Calculated properties

crystal	space group	method	density [g/cm³]	mean distance to the nearest neighbour [Å]	lattice constant a [Å]	lattice constant b [Å]	lattice constant c [Å]	β of the conventional cell [°]
Pb2Si3	C2/m, #12	DFT (r2SCAN)	6.124	2.487	21.75	4.253	6.075	105.7